According to r2SCAN shifted to the HSE06 gap, RbCrS2 [R-3m] has a refractive index at long wavelengths of 2.45, an electronic permittivity of 6.00, a refractive index at 589 nm of 2.66, a birefringence at long wavelengths of 0.221, a birefringence at 589 nm of 0.315 and an onset of direct absorption at 1 per μm of 2.83 eV.
According to r2SCAN shifted to the HSE06 gap, Cs3Cd2SnF9 [P-3m1] has a refractive index at long wavelengths of 1.66, an electronic permittivity of 2.77, a refractive index at 589 nm of 1.70, a birefringence at long wavelengths of 0.003, a birefringence at 589 nm of 0.003 and a Abbe number of 28.